RPBE//r²SCAN+rVV10 gives the etch step (*O)2SiF2 + HF(g) + HF(g) → (*O)SiF3 + *OH + HF(g) (HF breaking the Si-O back bond, with a second HF as the proton's relay; once the site has reacted with 1 HF) on α-cristobalite SiO2(101) with 4.9 NH2 per nm² (1.63 nm² cell) (remark: not checked against measurements; the surface is metastable, as it has a lower form) a coadsorption energy E_coads of both reactant molecules (negative = bound) of -0.66 eV, a reaction energy ΔEr (free reactants → free products) of 0.16 eV, a ΔE on going from isolated reactants to isolated products at the preferred site among those tested of -0.26 eV and a reaction energy ΔEr (free reactants to adsorbed products, desorption excluded) of 0.06 eV.